Q: What does r2SCAN+rVV10 give for MnNiO<sub>6</sub>Pd (P312)?
A: The lattice constant a is 4.999 Å, the lattice constant c is 4.350 Å, the density is 5.575 g/cm³ and the mean distance to the nearest neighbour is 1.893 Å.

Task: estimate the DFT-r2SCAN result for BrClSr (P4/nmm).
Answer: volume 31.2 Å³/atom

Task: estimate the WC result for Au<sub>3</sub>Ir (I4/mmm) (in the IrPt<sub>3</sub> lattice).
Answer: density of states within about 0.2 eV of the Fermi level 0.987 states/eV per atom and mean Fermi velocity 3.163 10⁵ m/s

Task: estimate the DFT-HSE06 result for Ga<sub>3</sub>InP<sub>3</sub>Sb (P3m1).
Answer: calculated band gap 0.36 eV